DFT results

CCSD(T)//ωB97X-D3(BJ) run on gas-phase CHF₂Br fragmenting into CHFBr and atomic fluorine (remark: not checked against measurements) finished: bond dissociation energy D_0 = 5.02 eV
ωB97M-V//ωB97X-D3(BJ) run on gas-phase TaFCl₄ fragmenting into TaCl₄ and atomic fluorine (remark: not checked against measurements) finished: bond dissociation energy D_0 = 5.27 eV
B2GP-PLYP-D3(BJ)//ωB97X-D3(BJ) run on dissociation of gaseous LiCl into Li and Cl atoms (remark: not checked against measurements) finished: bond dissociation energy D_0 = 4.70 eV
B2GP-PLYP-D3(BJ)//ωB97X-D3(BJ) run on gas-phase dissociation ZnMe2(thf) → ZnMe2 + THF, thf: tetrahydrofuran (remark: not checked against measurements) finished: bond dissociation energy D_0 = 0.29 eV
r2SCAN-D4//ωB97X-D3(BJ) run on gas-phase HfCl₂I fragmenting into HfClI and atomic chlorine (remark: not checked against measurements) finished: bond dissociation energy D_0 = 5.42 eV
r2SCAN-D4//ωB97X-D3(BJ) run on the gas-phase dissociation FCN → CF + N, parent molecule: cyanogen fluoride (remark: not checked against measurements) finished: bond dissociation energy D_0 = 7.13 eV
r2SCAN-D4//ωB97X-D3(BJ) run on gas-phase dissociation In(hfac) → In + hfac, hfac: hexafluoroacetylacetonato (remark: not checked against measurements) finished: bond dissociation energy D_0 = 4.27 eV
PBE0-D3(BJ)//ωB97X-D3(BJ) run on unimolecular gas-phase decomposition of Pd(CO)₂ to Pd(CO) + CO (remark: not checked against measurements) finished: bond dissociation energy D_0 = 1.50 eV
r2SCAN-D4//ωB97X-D3(BJ) run on the gas-phase dissociation SCl2 → SCl + Cl (remark: not checked against measurements) finished: bond dissociation energy D_0 = 2.59 eV
PBE0-D3(BJ)//ωB97X-D3(BJ) run on gas-phase dissociation Ir(acac)(CO) → Ir(acac) + CO, acac: acetylacetonato (remark: not checked against measurements) finished: bond dissociation energy D_0 = 3.26 eV
r2SCAN-D4//ωB97X-D3(BJ) run on gas-phase dissociation ScCl3(NCMe) → ScCl3 + MeCN, NCMe: acetonitrile (remark: not checked against measurements) finished: bond dissociation energy D_0 = 1.39 eV
PBE0-D3(BJ)//ωB97X-D3(BJ) run on gas-phase dissociation IrCp(C4H6) → IrCp + 1,3-C4H6, ligand: butadiene (remark: not checked against measurements) finished: bond dissociation energy D_0 = 4.80 eV
B2GP-PLYP-D3(BJ)//ωB97X-D3(BJ) run on gas-phase dissociation TiF4(SMe2) → TiF3(SMe2) + F (remark: not checked against measurements) finished: bond dissociation energy D_0 = 5.42 eV
CCSD(T)//ωB97X-D3(BJ) run on the gas-phase dissociation AlBr → Al + Br (remark: not checked against measurements) finished: bond dissociation energy D_0 = 4.46 eV
B2GP-PLYP-D3(BJ)//ωB97X-D3(BJ) run on gas-phase ScHCl₂ fragmenting into ScCl₂ and atomic hydrogen (remark: not checked against measurements) finished: bond dissociation energy D_0 = 3.04 eV
PBE0-D3(BJ)//ωB97X-D3(BJ) run on gas-phase dissociation SH(OiPr) → S(OiPr) + H (remark: not checked against measurements) finished: bond dissociation energy D_0 = 3.10 eV
ωB97M-V//ωB97X-D3(BJ) run on the gas-phase dissociation SnH2(vinyl) → SnH2 + C2H3 (remark: not checked against measurements) finished: bond dissociation energy D_0 = 2.07 eV
PBE0-D3(BJ)//ωB97X-D3(BJ) run on gas-phase dissociation GaMe2(OiPr) → GaMe(OiPr) + CH3 (remark: not checked against measurements) finished: bond dissociation energy D_0 = 3.08 eV
r2SCAN-D4//ωB97X-D3(BJ) run on gas-phase dissociation CMe4 → tBu + CH3, parent molecule: neopentane (remark: not checked against measurements) finished: bond dissociation energy D_0 = 3.22 eV
B2GP-PLYP-D3(BJ)//ωB97X-D3(BJ) run on gas-phase CHFCl₂ fragmenting into CFCl₂ and atomic hydrogen (remark: not checked against measurements) finished: bond dissociation energy D_0 = 4.03 eV
ωB97M-V//ωB97X-D3(BJ) run on gas-phase SnCl₃(NCO) fragmenting into SnCl₂(NCO) and atomic chlorine (remark: not checked against measurements) finished: bond dissociation energy D_0 = 3.60 eV
B2GP-PLYP-D3(BJ)//ωB97X-D3(BJ) run on unimolecular gas-phase decomposition of Zn(OAc)₂ to Zn(OAc) + OAc (remark: not checked against measurements) finished: bond dissociation energy D_0 = 4.41 eV
PBE0-D3(BJ)//ωB97X-D3(BJ) run on gas-phase dissociation AlF3(NHMe2) → AlF2(NHMe2) + F (remark: not checked against measurements) finished: bond dissociation energy D_0 = 6.90 eV
B2GP-PLYP-D3(BJ)//ωB97X-D3(BJ) run on gas-phase dissociation Si(OH)2(OMe) → Si(OH)(OMe) + OH (remark: not checked against measurements) finished: bond dissociation energy D_0 = 3.40 eV